Compound & Symmetry & Case & Functional & Remark & Surface energy [J/m²] \\
\hline
SnHgCs2Te4 & I-42m & (110) face & r²SCAN+rVV10 & - & 0.3 \\
rhombohedral CsHoTe$_{2}$ (0001) & R$\bar{3}$m, rhombohedral & - & r²SCAN+rVV10 & - & 0.5 \\
triclinic Cu$_{8}$InGa$_{7}$O$_{16}$ (111) & P1, triclinic & - & DFT-r2SCAN & may be polar & 0.8 \\
hexagonal ScNi$_{5}$ (11$\bar{2}$1) & P6/mmm, hexagonal & - & DFT-r2SCAN & - & 2.1 \\
Sb4P3O16Se & Cm & (021) surface & r²SCAN+rVV10 & perhaps lowered by a distortion & 0.6 \\
hexagonal GdCuAl (21$\bar{3}$1) & P$\bar{6}$2m, hexagonal & - & DFT-r2SCAN & - & 1.4 \\
orthorhombic CaNbO$_{3}$ (101) & Pnma, orthorhombic & - & r²SCAN+rVV10 & - & 1.5 \\
RbNbO3 & P-1 & (11-2) surface & DFT-r2SCAN & - & 0.5 \\
monoclinic CoGa$_{15}$Bi$_{8}$P$_{8}$ (201) & C2, monoclinic & - & r²SCAN+rVV10 & - & 0.7 \\
ScAl2CON & P63mc & (21-30) surface & DFT-r2SCAN & - & 2.2 \\
rhombohedral Ba$_{4}$IrO$_{6}$ (01$\bar{1}$2) & R$\bar{3}$c, rhombohedral & - & DFT-r2SCAN & - & 0.9 \\
tetragonal Nb$_{5}$Si$_{3}$ (110) & I4/mcm, tetragonal & - & DFT-r2SCAN & - & 2.6 \\